Calculated properties

the aqueous cleavage of the Y-O bond of YF2(H2O)-OY(OH)2(H2O) (a cluster model of Y2O3) by HCl, 3 further explicit waters, etchant at 1 mol/L, its parts already together, a path on which the metal first binds the new group; PBE0-D3(BJ)/SMD//B3LYP-D4 (remark: this method missed its lab check; includes the metal's uptake of water; the metal may hold too few waters; forms with a further bridge, which can be much lower, were left out); G_rel of the reactant complex (RC) at 25 °C, with the infinitely separated reactants set to zero: -118.5 kJ/mol; free energy of the Y–Cl bond-forming transition state TS1 relative to the isolated reactants at 25 °C: -96.4 kJ/mol; free energy at 25 °C of the intermediate with the bond unbroken and a new non-aqua ligand on the metal centre, relative to the isolated reactants: -106.4 kJ/mol; G(product complex) − G(separated reactants) at 25 °C: -84.2 kJ/mol
P-O bond-breaking step in PSG wet etching by aqueous HF (cluster model PO(OH)2-OSi(OH)3), 3 further explicit waters, etchant at 1 mol/L, associative path; ωB97M-V/SMD//B3LYP-D4 (remark: this method missed its lab check); G_rel of the reactant complex (RC) at 25 °C, with the infinitely separated reactants set to zero: -1.4 kJ/mol; Gibbs free energy of the first transition state (P-F bond formation and H transfer) relative to the separated reactants at 25 °C: 74.3 kJ/mol; ΔGIM relative to the sum of the isolated reactants (adduct intermediate, T = 25 °C): 55.6 kJ/mol; free energy of the second transition state (P–O bond breaking and 2 hydrogen transfers) with respect to the isolated reactants at 25 °C: 104.6 kJ/mol; G(product complex) − G(separated reactants) at 25 °C: 4.8 kJ/mol